DFT results

Calculations on MgZnO2 [P3m1] (-3% biaxial strain in the (0001) plane) with mBJ yield a conduction-band effective mass of 0.44 m₀.
With DFT-PBE, we obtain for InScN2 [P3m1] a conduction-band effective mass of 0.21 m₀.
With DFT-PBEsol, we obtain for LiTaO₃ [R-3c] (+1.5% biaxial strain parallel to (0001)) (remark: doubtful) a conduction-band effective mass of 0.60 m₀.
Calculations on Pb2SiSe4 [P21/c] (+1.5% biaxial strain in the (001) plane, other dimensions held) with DFT-r2SCAN (remark: doubtful: the result may have an error that comes from the set-up or the analysis) yield a conduction-band effective mass of 0.46 m₀.
With DFT-PBE, we obtain for Cd₂HfTiO₆ [I4/m] a conduction-band effective mass of 0.29 m₀.
Calculations on a sheet of SnSSe (+3% biaxial strain in its plane) with r²SCAN+D3(BJ) yield a conduction-band effective mass of 0.36 m₀.
Calculations on MgZnSi₂O₆ [C2/c] with rSCAN yield a conduction-band effective mass of 0.46 m₀.
With DFT-PBE, we obtain for GaIn₃O₆ [Cm] (+1.6% biaxial strain parallel to (001)) a conduction-band effective mass of 0.17 m₀.